Calculated properties

a V_O centre in the near-interface region of Al2O3 on cation-terminated In0.5Ga0.5As(001) (0.0 Å into the amorphous Al2O3 from interface 2, the lower cation-terminated (001) face of In0.5Ga0.5As against Al2O3, at a site bonded to 1 Al + 1 Ga + 1 In) was studied in r²SCAN (remark: one site in one model; shallow levels aren't counted; a lower structure may be missing), where its charge state with the lowest formation energy at every Fermi level in the In0.5Ga0.5As gap equals 2 e.